Simulation summary

Q: What does HSE06 on r2SCAN geometries give for a Ga atom (neighbours O at 1.86, 1.87, 1.95 and 2.17 Å; H at 1.75 Å; nearest metal Ga at 2.93 Å; 1.75 Å from the defect) at an O vacancy holding one H (charge +1; as H on metal; the missing O was bonded to 1 In, 1 Ga and 1 Zn; nearest metals Ga at 1.9 Å, In at 2.2 Å, Zn at 2.2 Å, Ga at 3.4 Å and Ga at 3.6 Å) in amorphous InGaZnO_x (In/Ga/Zn molar ratio 1/4/1) (remark: such values missed their lab check; a learned potential made the glass)?
A: The quadrupole coupling C_Q of ⁷¹Ga is 23.4 MHz and the field-gradient asymmetry η is 0.78.

Task: estimate the HSE06 on r2SCAN geometries result for a Ga atom (bonded to 5 O; to 4 O without the defect; 3.38 Å from the defect) at an O vacancy with one H 2.2 Å away (charge -1; as H on metal; the missing O was bonded to 1 Ga and 3 Zn; the metals nearest to the vacant site are Zn at 1.5 Å, Zn at 1.9 Å, Zn at 2.1 Å, Ga at 2.3 Å and Ga at 3.4 Å) in gallium zinc oxide (amorphous, 1 Ga per 1 Zn) (remark: such values missed their lab check; a learned potential made the glass; the structure isn't a minimum in HSE06; metals trap two of the electrons).
Answer: quadrupole coupling C_Q of ⁷¹Ga -16.8 MHz

Q: What does DFT (r2SCAN) give for a Ga atom (bonded to 4 O; 3.45 Å from the defect) at an O vacancy holding two H (charge 0; as two H on metals; the missing O was bonded to 3 Ga; nearest metals Ga at 1.7 Å, Ga at 1.9 Å, Ga at 2.1 Å, Zn at 2.9 Å and Ga at 3.0 Å) in amorphous Ga-Zn oxide (Ga:Zn = 5:1) (remark: such values missed their lab check; a learned potential made the glass)?
A: The quadrupole coupling C_Q of ⁷¹Ga is 19.3 MHz and the field-gradient asymmetry η is 0.27.

Task: estimate the HSE06 on r2SCAN geometries result for a Ga atom (neighbours O at 1.83, 1.84, 1.91 and 1.97 Å; nearest metal Ga at 3.17 Å; 2.04 Å from the defect) at an O vacancy (charge +2; the missing O was bonded to 3 In and 1 Ga; nearest metals Ga at 2.0 Å, In at 2.3 Å, In at 2.7 Å, In at 2.8 Å and In at 3.1 Å) in amorphous In-Ga oxide (In:Ga = 3:1) (remark: such values missed their lab check; a learned potential made the glass).
Answer: quadrupole coupling C_Q of ⁷¹Ga 23.5 MHz and field-gradient asymmetry η 0.55

Task: estimate the HSE06 on r2SCAN geometries result for a Ga atom (bonded to 4 O; 2.44 Å from the defect) at an O vacancy (charge 0; the missing O was bonded to 2 In and 1 Ga; nearest metals In at 1.4 Å, In at 2.3 Å, Ga at 2.4 Å, In at 3.1 Å and Zn at 3.2 Å) in a-InGaZnO$_{4}$ obtained at a quenching rate of 3 K ps⁻¹ (remark: such values missed their lab check; a learned potential made the glass).
Answer: quadrupole coupling C_Q of ⁷¹Ga -29.7 MHz

Q: What does LAK on r2SCAN geometries give for a Ga atom (bonded to 5 O; 3.43 Å from the defect) at interstitial H (charge +1; as a hydroxyl; nearest metals Ga at 2.2 Å, Ga at 2.4 Å, Ga at 2.6 Å, Ga at 3.1 Å and Zn at 3.3 Å) in gallium zinc oxide (amorphous, 2 Ga per 1 Zn) (remark: such values missed their lab check; a learned potential made the glass)?
A: The quadrupole coupling C_Q of ⁷¹Ga is -8.5 MHz.

Q: What does HSE06 on r2SCAN geometries give for a Ga atom (bonded to 4 O; 3.43 Å from the defect) at interstitial H (charge -1; as a hydroxyl; nearest metals Ga at 2.5 Å, In at 2.6 Å, Zn at 2.6 Å, Zn at 3.0 Å and In at 3.1 Å) in amorphous InGaZnO_x (In/Ga/Zn molar ratio 3/2/1) (remark: such values missed their lab check; a learned potential made the glass; it may ionize in a larger cell; metals trap two of the electrons, and in HSE06 such forms are almost never as stable as charge +1; includes a lasting rearrangement of the glass)?
A: The quadrupole coupling C_Q of ⁷¹Ga is -11.5 MHz.

Q: What does HSE06 on r2SCAN geometries give for a Ga atom (bonded to 4 O; 3.06 Å from the defect) at interstitial H (charge -1; as a hydroxyl; nearest metals Zn at 2.5 Å, Ga at 2.5 Å, Ga at 2.6 Å, Zn at 2.9 Å and Ga at 3.1 Å) in amorphous InGaZnO_x (In/Ga/Zn molar ratio 1/2/1) (remark: such values missed their lab check; a learned potential made the glass; it may ionize in a larger cell; metals trap two of the electrons, and in HSE06 such forms are almost never as stable as charge +1; includes a lasting rearrangement of the glass)?
A: The quadrupole coupling C_Q of ⁷¹Ga is -8.4 MHz.

Q: What does HSE06 on r2SCAN geometries give for a Ga atom (bonded to 5 O at 1.90 to 1.98 Å) in amorphous In-Ga oxide (In:Ga = 1:5) (defect-free, quenched sample 6) (remark: such values missed their lab check; a learned potential made the glass)?
A: The quadrupole coupling C_Q of ⁷¹Ga is 13.5 MHz.

Q: What does LAK on r2SCAN geometries give for a Ga atom (bonded to 4 O; 3.57 Å from the defect) at an O vacancy holding one H (charge -1; as H on metal; the missing O was bonded to 2 In and 2 Zn; nearest metals Zn at 1.7 Å, Zn at 1.9 Å, In at 2.4 Å, Zn at 2.5 Å and Ga at 3.2 Å) in amorphous In-Ga-Zn oxide (In:Ga:Zn = 3:1:1) (remark: such values missed their lab check; a learned potential made the glass; it may ionize in a larger cell; metals trap two of the electrons, and in HSE06 such forms are almost never as stable as charge +1; includes a lasting rearrangement of the glass)?
A: The quadrupole coupling C_Q of ⁷¹Ga is -11.7 MHz.

Q: What does LAK on r2SCAN geometries give for a Ga atom (bonded to 4 O; 3.92 Å from the defect) at an O vacancy (charge 0; the missing O was bonded to 3 Ga; nearest metals Ga at 1.4 Å, Ga at 1.5 Å, Ga at 2.8 Å, Ga at 3.2 Å and Ga at 3.3 Å) in amorphous Ga2O3 (remark: such values missed their lab check; a learned potential made the glass)?
A: The quadrupole coupling C_Q of ⁷¹Ga is 15.2 MHz.

Q: What does HSE06 on r2SCAN geometries give for a Ga atom (bonded to 4 O at 1.84 to 1.89 Å) in amorphous InGaZnO_x (In/Ga/Zn molar ratio 1/3/6) (defect-free quenched configuration #5) (remark: such values missed their lab check; a learned potential made the glass)?
A: The quadrupole coupling C_Q of ⁷¹Ga is 21.6 MHz.

Q: What does LAK on r2SCAN geometries give for a Ga atom (bonded to 4 O; 3.35 Å from the defect) at interstitial H (charge -1; as H on metal; nearest metals Zn at 1.7 Å, Ga at 1.7 Å, Ga at 2.7 Å, Zn at 2.8 Å and Zn at 3.1 Å) in amorphous Ga-Zn oxide (Ga:Zn = 1:2) (remark: such values missed their lab check; a learned potential made the glass; usually not the lowest form at this charge)?
A: The quadrupole coupling C_Q of ⁷¹Ga is -16.0 MHz.

Task: estimate the DFT (r2SCAN) result for a Ga atom (bonded to 4 O; to 5 O without the defect; 3.84 Å from the defect) at an O vacancy (charge +2; the missing O was bonded to 3 In and 1 Zn; nearest metals In at 2.1 Å, In at 2.4 Å, In at 2.7 Å, Zn at 2.8 Å and Zn at 3.4 Å) in amorphous InGaZnO_x (In/Ga/Zn molar ratio 2/1/3) (remark: such values missed their lab check; a learned potential made the glass; includes a lasting rearrangement of the glass).
Answer: quadrupole coupling C_Q of ⁷¹Ga 23.6 MHz and field-gradient asymmetry η 0.42

Task: estimate the LAK on r2SCAN geometries result for a Ga atom (neighbours O at 1.84, 1.88 and 1.90 Å; H at 1.51 Å; nearest metal In at 2.85 Å; 1.51 Å from the defect) at an O vacancy holding one H (charge -1; as H on metal; the missing O was bonded to 1 In and 2 Ga; nearest metals Ga at 1.7 Å, Ga at 1.9 Å, In at 2.2 Å, In at 3.2 Å and Ga at 3.5 Å) in indium gallium oxide (amorphous, 1 In per 2 Ga) (remark: such values missed their lab check; a learned potential made the glass; the structure isn't a minimum in HSE06; metals trap two of the electrons, and in HSE06 such forms are almost never as stable as charge +1).
Answer: quadrupole coupling C_Q of ⁷¹Ga -34.3 MHz and field-gradient asymmetry η 0.24

Task: estimate the HSE06 on r2SCAN geometries result for a Ga atom (bonded to 4 O at 1.83 to 1.93 Å) in amorphous InGaZnO_x (In/Ga/Zn molar ratio 2/3/1) (defect-free quenched configuration #3) (remark: such values missed their lab check; a learned potential made the glass; the sign means little, as η is near 1).
Answer: quadrupole coupling C_Q of ⁷¹Ga 18.0 MHz

Task: estimate the DFT (r2SCAN) result for a Ga atom (bonded to 4 O; 3.89 Å from the defect) at interstitial H (charge -1; as H on metal; nearest metals In at 1.8 Å, In at 2.0 Å, Ga at 2.4 Å, Ga at 3.3 Å and Ga at 3.6 Å) in indium gallium oxide (amorphous, 2 In per 1 Ga) (remark: such values missed their lab check; a learned potential made the glass; usually not the lowest form at this charge).
Answer: quadrupole coupling C_Q of ⁷¹Ga 13.1 MHz and field-gradient asymmetry η 0.49

Q: What does LAK on r2SCAN geometries give for a Ga atom (bonded to 4 O; 3.24 Å from the defect) at an O vacancy with one H 3.5 Å away (charge -1; as H on metal; the missing O was bonded to 1 In, 1 Ga and 1 Zn; the metals nearest to the vacant site are Zn at 1.7 Å, In at 1.9 Å, In at 2.4 Å, Zn at 3.3 Å and In at 3.4 Å) in amorphous InGaZnO_x (In/Ga/Zn molar ratio 2/1/2) (remark: such values missed their lab check; a learned potential made the glass; it may ionize in a larger cell; metals trap two of the electrons, and in HSE06 such forms are almost never as stable as charge +1)?
A: The quadrupole coupling C_Q of ⁷¹Ga is -12.9 MHz.